DFT results

| formula | symmetry | case | theory | remark | result |
|---|---|---|---|---|---|
| Tb2FeC4 | Ibam, #72 | - | r2SCAN+rVV10 | - | crystallographic density Dx 7.77 g/cm³; decomposition energy (negative if stable) -5 meV/atom; total density of states (TDOS) at EF 0.04 per eV per atom |
| ThOs2SiC (110) | Cmcm, #63 | - | r2SCAN+rVV10 | - | surface energy 2.45 J/m2 |
| LiMn6Ge6 | P6/mmm, #191 | - | DFT-r2SCAN | the magnetic order is undecided | magnetic moment 1.10 μ_B/atom |
| MnNi2 (113) | P4/mmm, #123 | slab: large | the study of adsorption in BEEF-vdW (on RPBE's structures) | - | standard deviation of the hydrogen adsorption energy over the BEEF-vdW ensemble 0.08 eV; standard deviation of the nitrogen adsorption energy over the BEEF-vdW ensemble 0.27 eV; BEEF-vdW ensemble uncertainty in the adsorption energy difference between H and N 0.22 eV |